First-principles data

Formula; Space group; System; Functional; Remark; Result
diamond cubic Si; Fd-3m; interstitial H next to interstitial H, charge 0, nearly D2d symmetry, local vibrational mode: the highest of 4, mainly a stretch of H-H; DFT (r2SCAN); -; "isotope shift of the harmonic wavenumber (D in place of H at both of the defect's H) -1108.1 cm-1; harmonic H/D wavenumber ratio (D in place of H at both of the defect's H) 1.414"
4H-SiC; -; nitrogen–carbon complex (N_C–C_Si), 4H polytype, charge +1, Cs symmetry, local vibrational mode: the highest of 3; DFT (r2SCAN); may lie within the host's longitudinal optical band; isotope shift of the harmonic wavenumber (¹³C in place of ¹²C at the defect's C) -19.4 cm-1
monoclinic HfO2; P21/c; nitrogen–indium complex (N_O–In_Hf), charge +3, at a 3-fold site of O, C1 symmetry, local vibrational mode: the highest of 2; DFT (r2SCAN); its lab check passed, but had no case like this; "isotope shift of the harmonic wavenumber (¹⁵N in place of ¹⁴N at the defect's N) -22.5 cm-1; isotope shift of the harmonic wavenumber (¹⁸O in place of ¹⁶O at an O 1.35 Å from the defect's N) -17.0 cm-1"
alpha-quartz SiO2; P3221; B on Si's site next to C on O's site, charge +1, C1 symmetry, local vibrational mode: the 3rd highest of 4; DFT (r2SCAN); its lab check passed, but had no case like this; "isotope shift of the harmonic wavenumber (¹⁰B in place of ¹¹B at the defect's B) 24.8 cm-1; isotope shift of the harmonic wavenumber (¹³C in place of ¹²C at the defect's C) -2.7 cm-1"
α-Al2O3; R-3c; C on O's site next to Ca on Al's site, charge +1, C1 symmetry, local vibrational mode: the highest of 2; DFT (r2SCAN); its lab check passed, but had no case like this; isotope shift of the harmonic wavenumber (¹³C in place of ¹²C at the defect's C) -24.8 cm-1